DFT results

| Formula | Method | Remark | Dissociation energy at 0 K [eV] |
|---|---|---|---|
| breakup of the free negative ion ZrFCl⁻ into ZrF and Cl⁻ fragments | ωB97M-V//ωB97X-D3(BJ) | not checked against measurements; a ground state's spin is unsure | 2.87 |
| the gas-phase dissociation Ti(SiH3)Cl3⁻ → Ti(SiH3)Cl2 + Cl⁻ | ωB97M-V//ωB97X-D3(BJ) | not checked against measurements; unsure, as CCSD(T) disagrees | 3.38 |
| RuF3⁻ + F dissociation channel of isolated RuF4⁻ | ωB97M-V//ωB97X-D3(BJ) | not checked against measurements | 4.87 |
| loss of NH$_{3}$ from gas-phase ScCl$_{3}$(NH$_{3}$)⁺ to form ScCl$_{3}$⁺ | ωB97M-V//ωB97X-D3(BJ) | not checked against measurements | 2.29 |